## HZO (HfZrO<sub>4</sub>) (Pc, monoclinic), vacant O site, polar orthorhombic phase, Hf and Zr in alternate (001) planes, charge -1, spin 1/2, on the O site with 2 Hf and 2 Zr at a mean 2.19 Å, about C1 symmetry, nucleus: Zr with 6 O at 2.10 to 2.42 Å, with the most spin
r2SCAN on HSE06 geometries results
remark: hardly checked against measurements for such a metal; the orbital term is left out, and may be large; the isotropic part lacks core polarization; in a test radical the isotropic part was over 25% off the all-electron value
Zr-91 spin-dipolar hyperfine constant A<sub>dip</sub> (A∥ = A<sub>iso</sub> + 2A_dip): 6.64 MHz

## amorphous InGaZnO<sub>4</sub> quenched at 3 K/ps, O atom (bonded to 1 In, 1 Ga and 2 Zn; 3.80 Å from the defect) at an O vacancy holding one H (charge +1; as H on metal; the missing O was bonded to 3 Ga; nearest metals Ga at 1.6 Å, Ga at 2.1 Å, Ga at 2.7 Å, Ga at 2.8 Å and In at 3.3 Å)
LAK on r2SCAN geometries results
remark: such values missed their lab check; a learned potential made the glass; includes a lasting rearrangement of the glass; the sign means little, as η is near 1
¹⁷O quadrupole coupling constant (C_Q): -2.91 MHz

## bare Co(0001), ordered monolayer of the phosphonic acid C12H27O3P (R-PO(OH)2 → RPO3* + H2, R = dodecyl), 4.76 molecules per nm², 1 per cell
rev-vdW-DF2 results
remark: this kind of calculation missed its lab check
monolayer thickness (top atom of the uncoated surface to top atom of the molecules, excluding H): 15.2 Å

## cyclo-CH<sub>2</sub>CH<sub>2</sub>CH<sub>2</sub>CH<sub>2</sub>CH<sub>2</sub> adsorbed on W(110)
rev-vdW-DF2 results
remark: this method missed its lab check on binding energies
Gibbs adsorption energy within the harmonic approximation at 200 °C and 10 Pa: 0.56 eV
Gibbs adsorption energy within the harmonic approximation at 300 °C and 10 Pa: 0.80 eV
Gibbs adsorption energy within the harmonic approximation at 400 °C and 10 Pa: 1.04 eV

## α-cristobalite SiO<sub>2</sub>(101) with 4.9 Q3 silanols (single Si-OH) per nm², reaction O-H* + Hf(MeCp)2Me(OMe) → O-Hf(MeCp)2Me* + MeOH (first ligand exchange), slab model with a 1.63 nm² lateral cell
r2SCAN+rVV10 results
transition-state interatomic distance of the H–O bond made in the reaction: 1.27 Å
transition-state interatomic distance of the Hf–O bond made in the reaction: 2.38 Å
TS bond length of the O–H bond that is cleaved: 1.14 Å
TS bond length of the Hf–O bond that is cleaved: 2.22 Å
minimum possible magnitude of the imaginary frequency at the saddle point: 371 1/cm

## orthorhombic (Pca2_1) ZrO<sub>2</sub>(001) ferroelectric capacitor with Ta-terminated TaN(111) electrodes at zero bias, t<sub>FE</sub> = 8 cation layers, B1-TaN strained to the FE lattice, abrupt monodomain model, P vs. cubic fluorite
RPBE on r2SCAN+rVV10 geometries results
remark: the same calculation in r2SCAN+rVV10 missed its lab check; an electrode reconstructed; includes any change in the interface's bonding
change in electron Schottky barrier height on polarization reversal (P away from minus toward the electrode): -0.54 eV

## clean Pt(111) surface, reaction [C4H9S]* + HfCl4 → Cl* + [C4H9S]HfCl3 at a full inhibitor layer of butanethiol (bound by BuSH → C4H9S* + ½ H2; 5.4 per nm²), less one molecule per cell,, 1.67 nm² supercell, gas pressure 10 Pa
transition-state theory on rev-vdW-DF2//r2SCAN+rVV10 results
remark: not checked against measurements; no saddle was found; the products lie above the transition state; with estimated vibrations
log10 of the reaction probability per surface collision at 250 °C: -6.6

## hexagonal lanthanum oxide, F substitutional on O, Wyckoff 1a site, coordinated by 6 La and 6 O, mean neighbour distance 2.94 Å
r2SCAN meta-GGA results
shortest F–La bond length, q = +1: 2.80 Å
F dopant offset from the lattice site at q = +1: 0.01 Å